Calculated properties

Compound	Symmetry	System	Functional	Result
CrSi2-type tantalum digermanide	-	(0001) facet	r²SCAN	surface energy 1.85 J/m²
AgCa₆Pd₂	P3̄1m	-	r²SCAN	formation energy -0.35 eV per atom
CuMnO₃SSr₂	P4/nmm	(0 0 1) facet	r²SCAN	surface energy 0.80 J/m²
Ge₂LaLi₄	P4₂/mnm	-	r²SCAN	formation energy -0.53 eV per atom
HgPo	Fm-3m	(331) surface	r²SCAN	surface energy 0.22 J/m²
Mo₃Nb₄Ti	Pmmm	-	r²SCAN	density 8.72 g/cm³; energy above competing phases 21 meV/atom; cohesive energy 5.98 eV/atom; states at Fermi level 0.94 per eV per atom
GeHTi₂	I4/mcm	-	linear response in r2SCAN	electron-phonon coupling λ in r2SCAN, with any correction for spin-orbit coupling 0.28
Ni₆SbZn	P6̄m2	-	r²SCAN	shear modulus 76 GPa; Young's modulus 200 GPa
LaAl2Si2	P-3m1	-	r²SCAN	bulk modulus 77 GPa
Cu₆NaO₈Sc	Pm3̄	-	r2SCAN+U	formation energy -1.35 eV per atom
Al₂AsBi	I4̄2d	-	r2SCAN+rVV10	lattice thermal conductivity along a at 300 K by the Boltzmann equation in r2SCAN 20.30 W/(m K); lattice thermal conductivity along b at 300 K by the Boltzmann equation in r2SCAN 20.30 W/(m K); lattice thermal conductivity along c at 300 K by the Boltzmann equation in r2SCAN 17.16 W/(m K); free path beyond which half of the heat is carried at 300 K by the Boltzmann equation in r2SCAN 356.3 nm; mean lattice thermal conductivity with one isotope of each element at 300 K by the Boltzmann equation in r2SCAN 19.25 W/(m K); share of the heat-carrying phonons' scattering that is by four-phonon collisions at 300 K by the Boltzmann equation in r2SCAN 10.7 %
CuV₂	I4/mmm	-	DFT-LDA	formation energy 0.20 eV per atom